| compound | case | theory | remark | result |
|---|---|---|---|---|
| a free-standing (010) film of 6 cation layers cut from polar orthorhombic (Pca21) Hf0.5Zr0.5O2 | polar axis c, Hf and Zr in alternate planes, at +3% biaxial strain, bare | r²SCAN+rVV10 | not checked against measurements | effective co-ordination number of cation layer 1, counting inwards from each face and averaging the two 5.1; effective co-ordination number of cation layer 2, counting inwards from each face and averaging the two 6.8; effective co-ordination number of cation layer 3, counting inwards from each face and averaging the two 6.7 |
| clean In2O3(111) surface of the bixbyite phase | top In atom (originally bonded to 5 O) carrying 2 CH3COO (the surface has 2 H on its O atoms), in-plane supercell area: 1.78 nm2 | r²SCAN+rVV10 | a state may be metastable | q_Bader(In) 2.00 e; total Bader charge of the ligands -1.47 e; displacement of the In atom away from the surface 0.15 Å; shortest In–surface bond length 2.08 Å; number of remaining In–surface bonds 5 |
| junction in which an hcp ruthenium (0001) film of 4 atomic planes joins two bcc molybdenum (110) surfaces | layers named in order from the bottom, domain matching 14:15:14 in surface cells, strain within 1.8%, close-packed rows offset in azimuth by 11° then 11° relative to the preceding layer | r²SCAN + Landauer transport | this method missed its lab check on sharp joins of pure metals; an idealized interface | specific resistance 1.35 fΩ m²; 1 − T̄ (T̄ = mean electron transmission probability) 61.2 %; G/A (Landauer) 0.4541 ×10¹⁵ S/m² |
| organosilicate glass (SiCOH) with two methyl groups to three Si (modelled as Si27C18O45H54) | reaction Si-CH3 + H2S → Si-SH + CH4 of one molecule with one Si-CH3 bond, at one 1.83 Å bond picked as typical, with the attacked Si bonded to 3 O and 1 C, and the leaving C to 3 H and 1 Si at angles of 109°, 110° and 113° to the bond | transition-state theory on r²SCAN+rVV10 | not checked against measurements; the glass is a bond-switching model; other bonds change too; may be several orders of magnitude too high; no tunnelling or back reaction | log10(k/s⁻¹) at 25 °C, with the molecule already next to the bond -31.6; log10 per-bond rate (s⁻¹, equilibrated with 1 bar of gas, 25 °C) -32.4 |
| the Σ41 (443)[1-10] symmetric tilt grain boundary in bcc Mo | - | PBEsol + Landauer transport | the same calculation in r2SCAN missed its lab check | specific resistance 0.859 fΩ m²; 1 − T̄ (T̄ = mean electron transmission probability) 51.7 %; G/A (Landauer) 0.6026 ×10¹⁵ S/m² |
| P_Te defect in a free-standing GaTe monolayer | - | r²SCAN+rVV10 | such values missed their lab check | E(+/0) - E_VBM -0.14 eV; donor ionization energy (+/0) 1.98 eV; ε(+1/0) − E_vac -5.67 eV; acceptor ionization energy (0/-) 0.74 eV; E_CBM - E(0/-) 1.11 eV; ε(0/-1) − E_vac -4.80 eV |
| silanol-terminated SiO2 (α-cristobalite, (101) face) with 4.9 single ≡Si–OH sites per nm² | C atom (in C2H6O2Si; bonded to 3 H and O; one of 2 alike) of the adsorbed product of the step O-Si(nPr)(OMe)2* + H → O-Si(OMe)2* + C3H8 (earlier: Si(nPr)(OMe)3 binds at O-H and loses OMe as MeOH), 0.61 nm⁻² coverage | HSE06 ΔSCF on r²SCAN+rVV10 geometries | its lab check passed, but had no case like this; the product may have lower forms | C 1s BE (vs. E_vac of the adsorbate-free surface, one-point calibration to experiment) 292.44 eV |
| the reaction (CH3)2NNH2* → N(CH3)2* + NH2* on Ru(0001) precovered with 1.9 (EtCp) per nm² | 1.59 nm² cell | r²SCAN+rVV10//rev-vdW-DF2 | the same calculation in rev-vdW-DF2 missed its lab check on clean surfaces' barriers; the clean surface's cell may differ in width | change in apparent activation energy relative to the clean surface, both measured from the gas phase 0.63 eV |
| hydroxylated MgO(111), with 13.1 bridging OH per nm² | Cl atom (bonded to Si; accepting 2 H bonds from O; one of 2 alike) of intact adsorbed SiCl4, coverage 1.09 per nm² | PBEsol ΔSCF on r²SCAN+rVV10 geometries | its lab check passed, but had no case like this; a bond of the surface opens | Cl 2p3/2 BE (vs. E_vac of the adsorbate-free surface, one-point calibration to experiment) 201.52 eV |
| Mn at the Σ11 (113)[1-10] STGB in fcc Ir | substitutional at Ir site, 1.17 solute atoms/nm² | LDA | - | magnetic moment at the Mn solute site 2.45 μB |
| non-crystalline Ga-Zn oxide of metal composition Ga:Zn = 1:1 | O atom (bonded to 2 Ga and 1 Zn; 2.76 Å from the defect) at interstitial H (charge -1; as a hydroxyl; nearest metals Ga at 2.3 Å, Zn at 2.5 Å, Zn at 2.8 Å, Zn at 2.9 Å and Zn at 3.0 Å) | r2SCAN | such values missed their lab check; a learned potential made the glass; metals trap two of the electrons, and in HSE06 such forms are almost never as stable as charge +1; includes a lasting rearrangement of the glass | ¹⁷O NMR quadrupolar coupling parameter C_Q 4.74 MHz; asymmetry η_Q of the quadrupole coupling tensor 0.74 |
| clean Y2O3(111) surface of the bixbyite phase | reaction Y(HCOO)2* + HCOOH(g) → Y(HCOO)3* + H* (on O) at a top Y atom (originally bonded to 5 O), in-plane supercell area: 1.94 nm2 | r²SCAN+rVV10 | not checked against measurements; a state may be metastable | ligand uptake energy (negative = exothermic) -1.86 eV |
| NH3/F-covered AlN(0001), 3 F per 4 top Al | molecular adsorbate, areal density 1.00 nm⁻² | HSE06-D3//r²SCAN+rVV10 | not checked against measurements; the slab has an unscreened polarization field; a bond of the surface opens | adsorption energy (negative if bound) -2.85 eV |
| monoclinic HfO2(001) sandwiched between TaN(001) electrodes | Hf atom (bonded to 6 O at 2.06 to 2.24 Å; 5.3 Å into the monoclinic HfO2(001) from the electrode's outer plane) in a stack | r2SCAN | one small model of the interface; the stack has a lower, rebuilt form | ground-state net Bader charge on the hafnium atom 2.40 e |
| two-atom system of uncharged Na and Ir in free space | lowest electronic state found, head-on collision, vs. center-of-mass energy | scalar-relativistic CCSD(T) | not checked against measurements; lacks spin-orbit coupling, which matters here | r_min at 1 eV 1.882 Å; r_min at 3 eV 1.746 Å; r_min at 10 eV 1.501 Å; r_min at 30 eV 1.254 Å; r_min at 100 eV 0.997 Å |
| baddeleyite-type HfO2 | Mo_Hf, net charge +2 e | r2SCAN | such values missed their lab check, which had only other elements; the frozen core may make Hf's shifts 10 to 20% too large | Hf 4f E_B(defective) − E_B(pristine) in the initial-state picture for an atom 3.3 Å from the defect centre 0.52 eV; initial-state E_B(defective) − E_B(pristine) for Hf 4f, averaged over 2 atoms 3.4 Å from the defect center 0.46 eV; initial-state E_B(defective) − E_B(pristine) for Hf 4f, averaged over 3 atoms 3.5 Å from the defect center 0.34 eV; Hf 4f E_B(defective) − E_B(pristine) in the initial-state picture for an atom 3.6 Å from the defect centre 0.39 eV; Hf 4f E_B(defective) − E_B(pristine) in the initial-state picture for an atom 4.0 Å from the defect centre 0.58 eV |